First-principles data

## Ga7AlSe8 in P3m1, neutral missing gallium atom (site 7 of 7), cell size N_atoms = 48
r2SCAN+D3(BJ) results
mean outward shift of the defect site's first shell of neighbours: -0.600 Å
largest shift of a host atom: 1.194 Å

## IrRh6Zn in P4/mmm, neutral missing zinc atom, cell size N_atoms = 32
r²SCAN results
mean outward shift of the defect site's first shell of neighbours: -0.029 Å
largest shift of a host atom: 0.029 Å

## SrCaSi in P31m, neutral strontium on the calcium site, cell size N_atoms = 27
GGA-PBEsol results
mean outward shift of the defect site's first shell of neighbours: 0.036 Å
largest shift of a host atom: 0.071 Å

## K3In2Br5 in I4/mmm, neutral indium on the potassium site (site 1 of 2), cell size N_atoms = 30
r²SCAN results
mean outward shift of the defect site's first shell of neighbours: 0.023 Å
largest shift of a host atom: 0.041 Å

## Mn4Co5Ni in P4/mmm, neutral Ni vacancy, 40-atom cell
r²SCAN results
mean outward shift of the defect site's first shell of neighbours: -0.017 Å
largest shift of a host atom: 0.062 Å

## Ti2WMn3 in P4/mmm, neutral manganese on the titanium site, cell size N_atoms = 24
r²SCAN results
remark: doubtful
mean outward shift of the defect site's first shell of neighbours: -0.005 Å
largest shift of a host atom: 0.051 Å

## GaAl2P3 in P3m1, neutral P vacancy (next to 1 Al and 3 Ga), 24-atom cell
r²SCAN results
mean outward shift of the defect site's first shell of neighbours: -0.121 Å
largest shift of a host atom: 0.281 Å

## CoIrSi4 in P4/mmm, neutral silicon on the cobalt site, cell size N_atoms = 24
r²SCAN results
mean outward shift of the defect site's first shell of neighbours: 0.171 Å
largest shift of a host atom: 0.171 Å